crystal & case & method & remark & result \\
\hline
fluorine incorporated in place of oxygen in the amorphous InGaZnO$_{4}$ network & at an O site originally bonded to Ga at 1.82 Å, In at 2.10 Å, In at 2.11 Å, Fermi level at the conduction band minimum, against ½F2 and ½O2 & DD-PBE0 & a learned potential made the glass; not checked against measurements; one site in one model; includes a lasting rearrangement of the glass & formation energy (charge -1) 0.18 eV \\
adsorbed CHCHC on N/Ti-terminated TiN(100) & - & optB88-vdW//rev-vdW-DF2 & the same calculation in rev-vdW-DF2 missed its lab check & formation energy (against CH4(g) and H2(g)) 5.09 eV \\
C2 on O/Ru(10$\bar{1}$5) at an O precoverage of 14.8 atoms/nm² & 1.35 nm² cell & r²SCAN+rVV10//rev-vdW-DF2 & the same calculation in rev-vdW-DF2 missed its lab check on clean surfaces; the layer rearranges into a higher form than its reference, and a lower one may exist; the search may have missed a lower arrangement of the layer & formation energy (against CH4(g) and H2(g)) 5.01 eV; change in adsorption energy from the clean surface (positive if weaker) 2.92 eV \\
O$_{2}$ molecule at an interstitial site in amorphous InGaZnO with an In:Ga:Zn ratio of 4:1:1 & at a site beside a void where it rests at charge 0 as a triplet O2 molecule, with O bonded to no metal, and O bonded to no metal, Fermi level at the conduction band minimum, against O2 gas & DD-PBE0 & a learned potential made the glass; not checked against measurements, and a related check on crystals missed; without dispersion; one site in one model & formation energy (charge 0) 0.65 eV; formation energy (charge -1) -0.25 eV; formation energy (charge -2) -0.40 eV \\